Computed values

DFT-r2SCAN run on melt-quenched amorphous SbSe (atomic ratio Sb:Se = 34:66) finished: static k value = 20.786
DFT-r2SCAN run on melt-quenched amorphous Bi–Te–O (22.2 at.% Bi, 14.8 at.% Te and 63 at.% O) (remark: a learned potential made the glass) finished: static k value = 29.014
DFT-r2SCAN run on melt-quenched amorphous Bi–Si–Zn–O (22 at.% Bi, 11.9 at.% Si, 4.6 at.% Zn and 61.5 at.% O) (remark: a learned potential made the glass) finished: static k value = 17.344
DFT-r2SCAN run on melt-quenched amorphous AsTeSe (atomic ratio As:Te:Se = 18:38:44) finished: static k value = 16.438
DFT-r2SCAN run on amorphous As24Te76 finished: static k value = 24.158
DFT-r2SCAN run on amorphous In17Sb13Se70 finished: static k value = 17.266
DFT-r2SCAN run on amorphous Ga12Se53S35 finished: static k value = 8.067
DFT-r2SCAN run on melt-quenched amorphous InGaTeSe (atomic ratio In:Ga:Te:Se = 14:8:73:5) finished: static k value = 28.286
DFT-r2SCAN run on melt-quenched amorphous Bi–Nb–O (25 at.% Bi, 10.7 at.% Nb and 64.3 at.% O) (remark: a learned potential made the glass) finished: static k value = 33.017
DFT-r2SCAN run on melt-quenched amorphous SbSe (atomic ratio Sb:Se = 28:72) finished: static k value = 17.311
DFT-r2SCAN run on melt-quenched amorphous GeTe (atomic ratio Ge:Te = 28:72) (remark: a learned potential made the glass) finished: static k value = 26.047
DFT-r2SCAN run on amorphous Ga21Te79 finished: static k value = 26.942
DFT-r2SCAN run on amorphous Ti40La37Bi23 oxide (remark: a learned potential made the glass) finished: static k value = 26.121
DFT-r2SCAN run on melt-quenched amorphous Bi–Te–O (9.8 at.% Bi, 25.2 at.% Te and 65 at.% O) (remark: a learned potential made the glass) finished: static k value = 22.362
DFT-r2SCAN run on melt-quenched amorphous SbTeSe (atomic ratio Sb:Te:Se = 24:46:30) finished: static k value = 29.287
DFT-r2SCAN run on melt-quenched amorphous Bi–Te–O (23.5 at.% Bi, 13.8 at.% Te and 62.8 at.% O) (remark: a learned potential made the glass) finished: static k value = 25.907